Simulation summary

Crystal & Symmetry & System & Theory & Result \\
\hline
zinc monoxide & - & chlorine–vacancy defect pair (Cl(O)–V(O)) & DFT-HSE06 & net spin moment at charge +3 0 μ_B; net spin moment at charge +1 0 μ_B \\
GeMg2P4Sn(110) & I-4 & terminated by MgGeP2 over P, from the bulk band edges & DFT-HSE06 & ionization potential 5.91 eV \\
CaO5Si2 & P-1 & vacancy on the oxygen sublattice (V(O)), site multiplicity 2, Wyckoff letter i, coordinates 0.07, 0.2, 0.39 & r²SCAN with HSE06 band edges & PL FWHM (300 K, hole capture, initial charge -1) 0.88 eV \\
Ag4InP10(10-14) & R3m & terminated by 3 P over In & DFT-r2SCAN & work function Φ 5.26 eV \\